Computed values

LAK on r2SCAN geometries predicts that an O atom (bonded to 1 Ga and 3 Zn; 3.20 Å from the defect) at an O vacancy holding one H (charge -1; as H on metal; the missing O was bonded to 2 Ga and 1 Zn; nearest metals Ga at 1.9 Å, Zn at 2.1 Å, Ga at 2.6 Å, Zn at 3.0 Å and Zn at 3.1 Å) in amorphous Ga-Zn-O with Ga:Zn = 1:1 (remark: such values missed their lab check; a learned potential made the glass; metals trap two of the electrons) has a NQCC C_Q for ¹⁷O of -2.09 MHz. r2SCAN with semicore states predicts that an O atom (bonded to 3 Ga at 1.84 to 1.95 Å) (the higher in coupling of 2 such) in amorphous Ga-Zn-O with Ga:Zn = 2:1 (sample 4, generated by quenching, no defect introduced) (remark: such values missed their lab check; a learned potential made the glass) has a NQCC C_Q for ¹⁷O of 6.21 MHz.